the fcc Cu Σ13 (431)[-111] symmetric tilt GB with Ti at the boundary (substitutional (Cu replaced), solute loading 1.02 atoms per nm²) was studied in r2SCAN + Landauer transport (remark: this method missed its lab check on pure metals' clean boundaries; may not be converged), where its Δγ_GB (specific resistance change from the clean GB) equals 0.132 fΩ m², its Sharvin-corrected specific resistance equals 0.274 fΩ m², its R̄ equals 24.1 % and its conductance per area from the Landauer formula equals 0.8787 ×10¹⁵ S/m². interstitial O at the asymmetric 22° grain boundary (10 -9 -1 7)/(5 -11 6 7) in hcp Ru (site ranked 70 of 136 from the most stable by a learned potential, 0.84 solute atoms per nm²) was studied in r2SCAN + Landauer transport (remark: this method missed its lab check on pure metals' clean boundaries), where its Δγ_GB (specific resistance change from the clean GB) equals 0.066 fΩ m², its Sharvin-corrected specific resistance equals 0.729 fΩ m², its mean reflection coefficient for electrons arriving from the (10 -9 -1 7) grain equals 53.1 %, its mean reflection coefficient for electrons arriving from the (5 -11 6 7) grain equals 54.2 % and its conductance per area from the Landauer formula equals 0.7365 ×10¹⁵ S/m². Si at the Σ5 (310)[001] symmetric tilt grain boundary in bcc Mo (substituting for Mo, 3.19 solute atoms per nm²) was studied in LAK + Landauer transport (remark: the same calculation in r2SCAN missed its lab check on pure metals' clean boundaries; the solute changed the boundary's structure), where its Δγ_GB (specific resistance change from the clean GB) equals 0.358 fΩ m², its Sharvin-corrected specific resistance equals 1.06 fΩ m², its R̄ equals 55.7 % and its conductance per area from the Landauer formula equals 0.5248 ×10¹⁵ S/m². the Σ7(321)[-111] symmetric tilt GB of CsCl-type NiAl with Cl replacing Ni (number of solute atoms per unit GB area = 3.26 nm⁻²) was studied in r2SCAN + Landauer transport (remark: this method missed its lab check on pure metals' clean boundaries; the solute changed the boundary's structure; may not be converged), where its Δγ_GB (specific resistance change from the clean GB) equals 0.492 fΩ m², its Sharvin-corrected specific resistance equals 1.23 fΩ m², its R̄ equals 56.3 % and its conductance per area from the Landauer formula equals 0.4574 ×10¹⁵ S/m².